DFT results

α-Nb2C (Pnma, no. 62), r2SCAN-optimized geometry with lattice parameters b < c < a by LAK + Boltzmann transport with a constant mean free path (remark: not checked against measurements) → transverse orbital magnetoresistance Δρ/ρ (averaged over three axes, with field times mean free path at 100 T nm) 3.3 %, transverse orbital magnetoresistance Δρ/ρ (averaged over three axes, with field times mean free path at 1000 T nm) 86 %, longitudinal orbital magnetoresistance Δρ/ρ (averaged over three axes, with field times mean free path at 100 T nm) 1.8 %, longitudinal orbital magnetoresistance Δρ/ρ (averaged over three axes, with field times mean free path at 1000 T nm) 30 %
Rb5Cd2Tl11 (Amm2), r2SCAN structure, axes a < c < b by PBEsol + Boltzmann transport with a constant mean free path (remark: not checked against measurements) → transverse orbital magnetoresistance Δρ/ρ (averaged over three axes, with field times mean free path at 100 T nm) 6.7 %, transverse orbital magnetoresistance Δρ/ρ (averaged over three axes, with field times mean free path at 1000 T nm) 150 %, longitudinal orbital magnetoresistance Δρ/ρ (averaged over three axes, with field times mean free path at 100 T nm) 3.6 %, longitudinal orbital magnetoresistance Δρ/ρ (averaged over three axes, with field times mean free path at 1000 T nm) 31 %
hcp Re (P63/mmc, no. 194), crystal structure from r2SCAN by PBEsol + Boltzmann transport with a constant mean free path (remark: not checked against measurements; the lattice has imaginary phonons at 295 K in one or more functionals) → transverse orbital magnetoresistance Δρ/ρ (averaged over three axes, with field times mean free path at 100 T nm) 1.1 %, transverse orbital magnetoresistance Δρ/ρ (averaged over three axes, with field times mean free path at 1000 T nm) 27 %, longitudinal orbital magnetoresistance Δρ/ρ (averaged over three axes, with field times mean free path at 100 T nm) 0.51 %, longitudinal orbital magnetoresistance Δρ/ρ (averaged over three axes, with field times mean free path at 1000 T nm) 12 %
LaAg3Al2 (P6/mmm, no. 191), crystal structure from r2SCAN by r2SCAN + spin-orbit coupling + Boltzmann transport with a constant mean free path (remark: not checked against measurements) → transverse orbital magnetoresistance Δρ/ρ (averaged over three axes, with field times mean free path at 100 T nm) 1.8 %, transverse orbital magnetoresistance Δρ/ρ (averaged over three axes, with field times mean free path at 1000 T nm) 50 %, longitudinal orbital magnetoresistance Δρ/ρ (averaged over three axes, with field times mean free path at 100 T nm) 0.83 %, longitudinal orbital magnetoresistance Δρ/ρ (averaged over three axes, with field times mean free path at 1000 T nm) 18 %
Y2Ni2In (Cmmm, no. 65), r²SCAN geometry, c < a < b setting by HSE06 + Boltzmann transport with a constant mean free path (remark: not checked against measurements) → transverse orbital magnetoresistance Δρ/ρ (averaged over three axes, with field times mean free path at 100 T nm) 2.1 %, transverse orbital magnetoresistance Δρ/ρ (averaged over three axes, with field times mean free path at 1000 T nm) 53 %, longitudinal orbital magnetoresistance Δρ/ρ (averaged over three axes, with field times mean free path at 100 T nm) 0.72 %, longitudinal orbital magnetoresistance Δρ/ρ (averaged over three axes, with field times mean free path at 1000 T nm) 16 %
LaPtSn (P-62m), r2SCAN structure by HSE06 + Boltzmann transport with a constant mean free path (remark: not checked against measurements) → transverse orbital magnetoresistance Δρ/ρ (averaged over three axes, with field times mean free path at 100 T nm) 1.0 %, transverse orbital magnetoresistance Δρ/ρ (averaged over three axes, with field times mean free path at 1000 T nm) 49 %, longitudinal orbital magnetoresistance Δρ/ρ (averaged over three axes, with field times mean free path at 100 T nm) 0.30 %, longitudinal orbital magnetoresistance Δρ/ρ (averaged over three axes, with field times mean free path at 1000 T nm) 8.9 %
HfAu (P4/nmm, no. 129), crystal structure from r2SCAN by LAK + Boltzmann transport with a constant mean free path (remark: not checked against measurements) → transverse orbital magnetoresistance Δρ/ρ (averaged over three axes, with field times mean free path at 100 T nm) 0.38 %, transverse orbital magnetoresistance Δρ/ρ (averaged over three axes, with field times mean free path at 1000 T nm) 15 %, longitudinal orbital magnetoresistance Δρ/ρ (averaged over three axes, with field times mean free path at 100 T nm) 0.22 %, longitudinal orbital magnetoresistance Δρ/ρ (averaged over three axes, with field times mean free path at 1000 T nm) 5.4 %
MgOs3B4 (Cmcm, no. 63), after r2SCAN structural relaxation, unit cell with a < c < b by HSE06 + Boltzmann transport with a constant mean free path (remark: not checked against measurements) → transverse orbital magnetoresistance Δρ/ρ (averaged over three axes, with field times mean free path at 100 T nm) 0.78 %, transverse orbital magnetoresistance Δρ/ρ (averaged over three axes, with field times mean free path at 1000 T nm) 38 %, longitudinal orbital magnetoresistance Δρ/ρ (averaged over three axes, with field times mean free path at 100 T nm) 0.26 %, longitudinal orbital magnetoresistance Δρ/ρ (averaged over three axes, with field times mean free path at 1000 T nm) 8.3 %
CaPtIn (Pnma, no. 62), r2SCAN-optimized geometry with lattice parameters b < a < c by r2SCAN + spin-orbit coupling + Boltzmann transport with a constant mean free path (remark: not checked against measurements) → transverse orbital magnetoresistance Δρ/ρ (averaged over three axes, with field times mean free path at 100 T nm) 2.6 %, transverse orbital magnetoresistance Δρ/ρ (averaged over three axes, with field times mean free path at 1000 T nm) 60 %, longitudinal orbital magnetoresistance Δρ/ρ (averaged over three axes, with field times mean free path at 100 T nm) 0.93 %, longitudinal orbital magnetoresistance Δρ/ρ (averaged over three axes, with field times mean free path at 1000 T nm) 18 %
cubic Laves phase TaCr2, crystal structure from r2SCAN by LAK + Boltzmann transport with a constant mean free path (remark: not checked against measurements) → transverse orbital magnetoresistance Δρ/ρ (averaged over three axes, with field times mean free path at 100 T nm) 0.27 %, transverse orbital magnetoresistance Δρ/ρ (averaged over three axes, with field times mean free path at 1000 T nm) 14 %, longitudinal orbital magnetoresistance Δρ/ρ (averaged over three axes, with field times mean free path at 100 T nm) 0.12 %, longitudinal orbital magnetoresistance Δρ/ρ (averaged over three axes, with field times mean free path at 1000 T nm) 6.0 %
antifluorite Rh2P, crystal structure from r2SCAN by r2SCAN + Boltzmann transport with a constant mean free path (remark: not checked against measurements) → transverse orbital magnetoresistance Δρ/ρ (averaged over three axes, with field times mean free path at 100 T nm) 0.28 %, transverse orbital magnetoresistance Δρ/ρ (averaged over three axes, with field times mean free path at 1000 T nm) 13 %, longitudinal orbital magnetoresistance Δρ/ρ (averaged over three axes, with field times mean free path at 100 T nm) 0.074 %, longitudinal orbital magnetoresistance Δρ/ρ (averaged over three axes, with field times mean free path at 1000 T nm) 2.0 %
B33 TiNi (Cmcm), r2SCAN structure, axes a < c < b by PBEsol + Boltzmann transport with a constant mean free path (remark: not checked against measurements) → transverse orbital magnetoresistance Δρ/ρ (averaged over three axes, with field times mean free path at 100 T nm) 1.4 %, transverse orbital magnetoresistance Δρ/ρ (averaged over three axes, with field times mean free path at 1000 T nm) 40 %, longitudinal orbital magnetoresistance Δρ/ρ (averaged over three axes, with field times mean free path at 100 T nm) 0.60 %, longitudinal orbital magnetoresistance Δρ/ρ (averaged over three axes, with field times mean free path at 1000 T nm) 10 %
polarite (Pd2PbBi), r2SCAN-optimized geometry with lattice parameters b < a < c by HSE06 + Boltzmann transport with a constant mean free path (remark: not checked against measurements) → transverse orbital magnetoresistance Δρ/ρ (averaged over three axes, with field times mean free path at 100 T nm) 3.7 %, transverse orbital magnetoresistance Δρ/ρ (averaged over three axes, with field times mean free path at 1000 T nm) 67 %, longitudinal orbital magnetoresistance Δρ/ρ (averaged over three axes, with field times mean free path at 100 T nm) 1.6 %, longitudinal orbital magnetoresistance Δρ/ρ (averaged over three axes, with field times mean free path at 1000 T nm) 22 %
Hf3Ir5B2 (P4/mbm, no. 127), crystal structure from r2SCAN by HSE06 + Boltzmann transport with a constant mean free path (remark: not checked against measurements) → transverse orbital magnetoresistance Δρ/ρ (averaged over three axes, with field times mean free path at 100 T nm) 0.92 %, transverse orbital magnetoresistance Δρ/ρ (averaged over three axes, with field times mean free path at 1000 T nm) 65 %, longitudinal orbital magnetoresistance Δρ/ρ (averaged over three axes, with field times mean free path at 100 T nm) 0.50 %, longitudinal orbital magnetoresistance Δρ/ρ (averaged over three axes, with field times mean free path at 1000 T nm) 17 %
LuAgSn (P-62m), r2SCAN structure by LAK + Boltzmann transport with a constant mean free path (remark: not checked against measurements) → transverse orbital magnetoresistance Δρ/ρ (averaged over three axes, with field times mean free path at 100 T nm) 1.3 %, transverse orbital magnetoresistance Δρ/ρ (averaged over three axes, with field times mean free path at 1000 T nm) 72 %, longitudinal orbital magnetoresistance Δρ/ρ (averaged over three axes, with field times mean free path at 100 T nm) 0.41 %, longitudinal orbital magnetoresistance Δρ/ρ (averaged over three axes, with field times mean free path at 1000 T nm) 12 %
Pd5HgP (P4/mmm), r2SCAN structure by HSE06 + Boltzmann transport with a constant mean free path (remark: not checked against measurements) → transverse orbital magnetoresistance Δρ/ρ (averaged over three axes, with field times mean free path at 100 T nm) 1.5 %, transverse orbital magnetoresistance Δρ/ρ (averaged over three axes, with field times mean free path at 1000 T nm) 43 %, longitudinal orbital magnetoresistance Δρ/ρ (averaged over three axes, with field times mean free path at 100 T nm) 0.70 %, longitudinal orbital magnetoresistance Δρ/ρ (averaged over three axes, with field times mean free path at 1000 T nm) 16 %
TaNiP2 (Pnma, no. 62), r2SCAN-optimized geometry with lattice parameters b < a < c by r2SCAN + spin-orbit coupling + Boltzmann transport with a constant mean free path (remark: not checked against measurements) → transverse orbital magnetoresistance Δρ/ρ (averaged over three axes, with field times mean free path at 100 T nm) 2.8 %, transverse orbital magnetoresistance Δρ/ρ (averaged over three axes, with field times mean free path at 1000 T nm) 79 %, longitudinal orbital magnetoresistance Δρ/ρ (averaged over three axes, with field times mean free path at 100 T nm) 0.76 %, longitudinal orbital magnetoresistance Δρ/ρ (averaged over three axes, with field times mean free path at 1000 T nm) 15 %
CsHgBr3 (Pm-3m, no. 221), crystal structure from r2SCAN by LAK + Boltzmann transport with a constant mean free path (remark: not checked against measurements; without dispersion, so weakly bound layers or chains may lie too far apart; its Fermi surface is small, so slight doping could change this greatly) → transverse orbital magnetoresistance Δρ/ρ (averaged over three axes, with field times mean free path at 100 T nm) 3.8 %, transverse orbital magnetoresistance Δρ/ρ (averaged over three axes, with field times mean free path at 1000 T nm) 91 %, longitudinal orbital magnetoresistance Δρ/ρ (averaged over three axes, with field times mean free path at 100 T nm) 0.20 %, longitudinal orbital magnetoresistance Δρ/ρ (averaged over three axes, with field times mean free path at 1000 T nm) 0.80 %
orthorhombic Mo2C, after r2SCAN structural relaxation, unit cell with a < c < b by LAK + Boltzmann transport with a constant mean free path (remark: not checked against measurements) → transverse orbital magnetoresistance Δρ/ρ (averaged over three axes, with field times mean free path at 100 T nm) 3.1 %, transverse orbital magnetoresistance Δρ/ρ (averaged over three axes, with field times mean free path at 1000 T nm) 62 %, longitudinal orbital magnetoresistance Δρ/ρ (averaged over three axes, with field times mean free path at 100 T nm) 1.6 %, longitudinal orbital magnetoresistance Δρ/ρ (averaged over three axes, with field times mean free path at 1000 T nm) 26 %
ScNiSi3 (Cmmm), r2SCAN structure, axes c < a < b by PBEsol + Boltzmann transport with a constant mean free path (remark: not checked against measurements) → transverse orbital magnetoresistance Δρ/ρ (averaged over three axes, with field times mean free path at 100 T nm) 2.4 %, transverse orbital magnetoresistance Δρ/ρ (averaged over three axes, with field times mean free path at 1000 T nm) 56 %, longitudinal orbital magnetoresistance Δρ/ρ (averaged over three axes, with field times mean free path at 100 T nm) 0.89 %, longitudinal orbital magnetoresistance Δρ/ρ (averaged over three axes, with field times mean free path at 1000 T nm) 17 %
Mo6SbS8 (R-3, no. 148), crystal structure from r2SCAN by r2SCAN + Boltzmann transport with a constant mean free path (remark: not checked against measurements) → transverse orbital magnetoresistance Δρ/ρ (averaged over three axes, with field times mean free path at 100 T nm) 1.8 %, transverse orbital magnetoresistance Δρ/ρ (averaged over three axes, with field times mean free path at 1000 T nm) 44 %, longitudinal orbital magnetoresistance Δρ/ρ (averaged over three axes, with field times mean free path at 100 T nm) 0.97 %, longitudinal orbital magnetoresistance Δρ/ρ (averaged over three axes, with field times mean free path at 1000 T nm) 24 %
LuOs3B2 (P6/mmm), r2SCAN structure by HSE06 + Boltzmann transport with a constant mean free path (remark: not checked against measurements) → transverse orbital magnetoresistance Δρ/ρ (averaged over three axes, with field times mean free path at 100 T nm) 2.2 %, transverse orbital magnetoresistance Δρ/ρ (averaged over three axes, with field times mean free path at 1000 T nm) 46 %, longitudinal orbital magnetoresistance Δρ/ρ (averaged over three axes, with field times mean free path at 100 T nm) 1.1 %, longitudinal orbital magnetoresistance Δρ/ρ (averaged over three axes, with field times mean free path at 1000 T nm) 20 %
SrPd3O4 (Pm-3n), r2SCAN structure by r2SCAN + Boltzmann transport with a constant mean free path (remark: not checked against measurements; it has a gap, or nearly one, in some functional, so may be no metal) → transverse orbital magnetoresistance Δρ/ρ (averaged over three axes, with field times mean free path at 100 T nm) 4.1 %, transverse orbital magnetoresistance Δρ/ρ (averaged over three axes, with field times mean free path at 1000 T nm) 140 %, longitudinal orbital magnetoresistance Δρ/ρ (averaged over three axes, with field times mean free path at 100 T nm) 1.4 %, longitudinal orbital magnetoresistance Δρ/ρ (averaged over three axes, with field times mean free path at 1000 T nm) 20 %
BaAlGeF (P4/nmm, no. 129), crystal structure from r2SCAN by LAK + Boltzmann transport with a constant mean free path (remark: not checked against measurements) → transverse orbital magnetoresistance Δρ/ρ (averaged over three axes, with field times mean free path at 100 T nm) 7.2 %, transverse orbital magnetoresistance Δρ/ρ (averaged over three axes, with field times mean free path at 1000 T nm) 220 %, longitudinal orbital magnetoresistance Δρ/ρ (averaged over three axes, with field times mean free path at 100 T nm) 5.4 %, longitudinal orbital magnetoresistance Δρ/ρ (averaged over three axes, with field times mean free path at 1000 T nm) 37 %